First-principles data

[r2SCAN meta-GGA] Pd3Cu2Au3 (Pmmm): plasma energy = 6.11 eV, vF,rms = 7.79 ×10⁵ m/s, resistivity–mean free path product (ρλ) = 11.0 ×10⁻¹⁶ Ω m², minimum plasma energy ħω_p = 5.87 eV, Drude plasma energy (maximum over directions) = 6.40 eV, product of resistivity and electron mean free path along the most favourable axis = 10.4 ×10⁻¹⁶ Ω m²
[r2SCAN meta-GGA] triclinic TaMn2Se4 (P-1, #2): magnetization M = 0.00 Bohr magnetons per atom
[r2SCAN meta-GGA] cubic CaBa2AsO6 (Fm-3m, #225): small-sphere absorption in water over the 400–700 nm range = 0.99 μm²/μm³, small-sphere absorption in water over the 700–1350 nm range = 9.3 μm²/μm³
[r2SCAN+U] triclinic V4Zn2O9 (P-1, #2): 300 K effective density of valence-band states NV = 9.9e+19 per cm³, energy offset ΔE to the next same-spin valence band = 0.14 eV, energy distance to the opposite-spin VBM = 2.10 eV
[r2SCAN+rVV10] tetragonal Pa2NaRbS5 (I4/mcm, #140): magnitude of the Pa spin magnetic moment with spin-orbit coupling = 0.71 μB, total ms (with SOC) = 1.87 μB per formula unit
[r2SCAN+rVV10] orthorhombic In3Se (Imma, #74): imaginary part of the interband dielectric function at 3 eV = 17, imaginary part of the interband dielectric function at 5 eV = 4.6
[r2SCAN meta-GGA] tetragonal RuMnTaZr (P4mm, #99): main component Vzz of the EFG tensor at Ru = -0.01 ×10²¹ V/m²
[r2SCAN+rVV10 shifted to the HSE06 gap] monoclinic ScLa2Na3Se6 (C2/m, #12): index of refraction at 589 nm for light polarized perpendicular to the ab-plane = 2.45, nb(589 nm) = 2.64, real part of the refractive index for E ∥ a at 589 nm = 2.64
[r2SCAN meta-GGA] cubic AlFeCrW (F-43m, #216): small-sphere absorption in water over the 400–700 nm range = 7.5 μm²/μm³, small-sphere absorption in water over the 700–1350 nm range = 3.3 μm²/μm³
[r2SCAN meta-GGA] monoclinic GaZnPd6Ba2 (C2/m, #12): imaginary part of the interband dielectric function at 0.5 eV = 8.7, imaginary part of the interband dielectric function at 0.75 eV = 19, imaginary part of the interband dielectric function at 1 eV = 15, imaginary part of the interband dielectric function at 1.25 eV = 14, imaginary part of the interband dielectric function at 1.5 eV = 15, imaginary part of the interband dielectric function at 2 eV = 19
[r2SCAN meta-GGA] sigma-phase PtNb2: PDOS(EF) of niobium 4d orbitals per eV per atom of Nb = 1.01, PDOS(EF) of platinum 5d orbitals per eV per atom of Pt = 0.54
[r2SCAN+U] Li2Fe2O(PO4)2F (P1): hole mass mh at 9° off the b-axis = 7.0 m_e, hole eff. mass (23° from bc-plane normal) = 8.1 m_e, m*h (8° off [10−1]) = 16 m_e
[r2SCAN+rVV10 shifted to the HSE06 gap] botallackite (dicopper chloride trihydroxide): E_onset (direct absorption, α = 1/μm) = 3.79 eV, calculated E_onset − Eg = 0.24 eV, E_onset (direct absorption, α = 10/μm) = 3.89 eV, direct-transition absorption coefficient α(589 nm) = 0.00 per μm, ideal PCE at 0.5 μm absorber thickness (direct transitions only) = 0.3 %
[r2SCAN meta-GGA] YIrGa6 (P4/mmm): Fermi-level density of states = 0.30 per eV per atom
[r2SCAN meta-GGA] C18H12F4 (P-1): r2SCAN band gap without spin-orbit coupling = 1.64 eV
[r2SCAN meta-GGA] Sc2Rh3Sn (P-3m1), 119Sn Mössbauer spectrum: Sn Mössbauer shift δ (w.r.t. CaSnO3 or SnO2) = 1.33 mm/s, ΔEQ(Sn) = 0.05 mm/s, main component Vzz of the EFG tensor at Sn = -0.63 ×10²¹ V/m², EFG asymmetry (Sn) = 0.00
[r2SCAN meta-GGA] EuGaGe (P63/mmc): reflectance trough wavelength = 430 nm, minimum reflectance of the dip = 42 %
[r2SCAN meta-GGA] orthorhombic PtPd3W2 (Pmm2, #25): plasma energy = 5.32 eV, vF,rms = 5.42 ×10⁵ m/s, resistivity–mean free path product (ρλ) = 10.3 ×10⁻¹⁶ Ω m², minimum plasma energy ħω_p = 3.44 eV, Drude plasma energy (maximum over directions) = 6.96 eV, product of resistivity and electron mean free path along the most favourable axis = 6.38 ×10⁻¹⁶ Ω m²
[r2SCAN meta-GGA] tetragonal Pt12Rh3Ni (P4/mmm, #123): product of resistivity and electron mean free path along the least favourable axis = 8.23 ×10⁻¹⁶ Ω m², current spin polarisation P = -3 %
[r2SCAN meta-GGA] orthorhombic CoHf3N (Cmcm, #63): product of resistivity and electron mean free path along the least favourable axis = 38.7 ×10⁻¹⁶ Ω m², current spin polarisation P = 18 %
[r2SCAN+rVV10] orthorhombic Bi4Eu3Li4 (Immm, #71): magnetization M = 1.88 Bohr magnetons per atom
[r2SCAN meta-GGA] trigonal Tl7Hg2 (P-3m1, #164): D(EF) with spin-orbit interaction = 0.38 per eV per atom
[r2SCAN+U] cubic MoFr3F6 (Fm-3m, #225): magnitude of the Mo spin magnetic moment with spin-orbit coupling = 1.75 μB, total ms (with SOC) = 3.00 μB per formula unit
[r2SCAN meta-GGA] Mn3Ni2RhAs3 (Amm2): stiffness coefficient c44 = 59.8 GPa, stiffness coefficient c55 = 42.1 GPa, stiffness coefficient c66 = 43.4 GPa
[r2SCAN meta-GGA] hexagonal GaAuY (P6_3/mmc, #194): shear modulus G = 53.0 GPa, Young's modulus of elasticity = 134 GPa, Poisson ratio = 0.27, D_calc = 9.46 g/cm3, bulk modulus of elasticity = 89.8 GPa, A^U = 0.40
[r2SCAN meta-GGA] orthorhombic Ru5V3 (Cmmm, #65): stiffness coefficient c44 = 173 GPa, stiffness coefficient c55 = 148 GPa, stiffness coefficient c66 = 145 GPa
[r2SCAN+rVV10] monoclinic Bi2PdRhSr (P2_1/m, #11): average volume per atom = 24.4 Å³ per atom
[r2SCAN meta-GGA] tetragonal Pt3HfLa2Ge4 (P-4m2, #115): PDOS(EF) of lanthanum 5d orbitals per eV per atom of La = 0.41, PDOS(EF) of lanthanum 4f orbitals per eV per atom of La = 0.078, PDOS(EF) of hafnium 5d orbitals per eV per atom of Hf = 0.83, PDOS(EF) of platinum 5d orbitals per eV per atom of Pt = 0.23, PDOS(EF) of germanium 4s orbitals per eV per atom of Ge = 0.030, PDOS(EF) of germanium 4p orbitals per eV per atom of Ge = 0.24
[r2SCAN+rVV10 shifted to the HSE06 gap] monoclinic AlBiS3 (P2_1/c, #14): static refractive index n(0) = 2.73, ε∞ = 7.45, n at 589 nm = 2.97, Δn(λ → ∞) = 0.234, 589 nm birefringence = 0.330, Abbe value = 8.6
[r2SCAN+rVV10] rhombohedral ordered Cd0.75Zn0.25Br2 (R-3m, #166): in-plane (ab) hole effective mass = 2.4 m_e, m*h,∥c = 1.4 m_e
[r2SCAN meta-GGA] trigonal terbium oxysulfide (Tb2O2S) (P-3m1, #164): 5d orbital population per Tb atom (occupied states) = 1.4, DOS-weighted average of E − E_VBM over occupied Tb 5d states = -2.91 eV, 2p orbital population per O atom (occupied states) = 4.9, DOS-weighted average of E − E_VBM over occupied O 2p states = -2.61 eV, 3p orbital population per S atom (occupied states) = 4.8, DOS-weighted average of E − E_VBM over occupied S 3p states = -1.48 eV
[r2SCAN+rVV10] tetragonal Ca2Ba2SbAsO (I4mm, #107): average QTAIM charge of Ba = 1.30 e, average QTAIM charge of Ca = 1.43 e, average QTAIM charge of Sb = -1.94 e, average QTAIM charge of As = -1.99 e, average QTAIM charge of O = -1.53 e